At the DFT (r2SCAN) level, CaY3Al8 in R3m shows a shear modulus of 60 GPa and a Young's modulus of 144 GPa.
According to r2SCAN+U, Tl<sub>4</sub>WO<sub>5</sub> in #79 has a shear modulus of 20 GPa and a Young's modulus of 52 GPa.